First-principles data

Task: estimate the r2SCAN meta-GGA result for Y4As3S in I4/mmm.
Answer: formation energy per atom -1.97 eV per atom

Task: estimate the r²SCAN+rVV10 result for Cs2TeO2F4 in C2/m.
Answer: formation energy per atom -2.33 eV per atom

Task: estimate the r2SCAN meta-GGA result for Nd5Se4 in R-3m.
Answer: formation energy per atom -1.84 eV per atom

Task: estimate the DFT (PBEsol) result for Pd2CaAs in Pnma.
Answer: formation energy per atom -0.83 eV per atom

Q: What does r²SCAN+rVV10 give for InCd2AgSe4 in I-42m?
A: The formation energy per atom is -0.61 eV per atom.

Task: estimate the r2SCAN meta-GGA result for Zr3Cu4Si6 in I4/mmm.
Answer: formation energy per atom -0.54 eV per atom

Q: What does r2SCAN meta-GGA give for Ti3Ta2MoB4 in Amm2?
A: The formation energy per atom is -0.71 eV per atom.

Task: estimate the r²SCAN+rVV10 result for Sc4Te5 in I4/m.
Answer: formation energy per atom -1.41 eV per atom